DFT results

According to transition-state theory on r2SCAN+rVV10, the reaction O-[C6H11]* + MoO2Cl2 → O-MoOCl2(O[C6H11])* at a full inhibitor layer of 3-hexyne (bound by hexyne + H* → C6H11*; 2.5 per nm²), less one molecule per cell, on amorphous HfO2 with 6.7 OH/nm² (in-plane cell area 1.19 nm², pressure of the gas 10 Pa) (remark: not checked against measurements; from a constrained structure, not a true saddle; one patch of a glass that a learned potential made; the product can fall back, so it assumes a further step that takes 1 s; with estimated vibrations) has a log10(r_net / s⁻¹) per site at 250 °C, competing reactions neglected of -7.9, a log10(r_net / s⁻¹) per site at 400 °C, competing reactions neglected of -8.9 and a log10(r_net / s⁻¹) per site at 550 °C, competing reactions neglected of -9.7.